GaN (wurtzite), Y content 8.33% of cation sites, (0001) film, +2% biaxial strain, one Ga44Y4N48 SQS, single-domain by LDA (remark: not checked against measurements) => piezoelectric constant e33 1.48 C/m², piezoelectric constant e31 -0.37 C/m², piezoelectric constant e15 -0.22 C/m², piezoelectric constant e31,f of a clamped film -0.86 C/m²
GaN (wurtzite), B content 6.25% of cation sites, fully relaxed, single Ga45B3N48 SQS, single domain by r²SCAN (remark: not checked against measurements) => piezoelectric constant e33 0.62 C/m², piezoelectric constant e31 -0.37 C/m², piezoelectric constant e15 -0.24 C/m², piezoelectric constant e31,f of a clamped film -0.52 C/m²
wurtzite GaN with In on 8.33% of the cation sites, (0001) film at -2% biaxial strain, one quasi-random Ga44In4N48 cell, single domain by LDA (remark: not checked against measurements) => piezoelectric constant e33 0.65 C/m², piezoelectric constant e31 -0.68 C/m², piezoelectric constant e15 -0.44 C/m², piezoelectric constant e31,f of a clamped film -0.85 C/m²
polar o-ZrO2 with 6.25% of the cations replaced by Ti, one Zr30Ti2O64 quasi-random supercell as a single-domain (111) film, equibiaxial strain of +2%, Voigt axes set with 1 on the long axis and 3 on the polarization vector counted from the fluorite structure by r²SCAN (remark: not checked against measurements) => piezoelectric constant e33 -2.01 C/m², piezoelectric constant e31 -3.83 C/m², piezoelectric constant e32 -2.58 C/m², piezoelectric constant e15 -0.65 C/m², piezoelectric constant e24 0.76 C/m²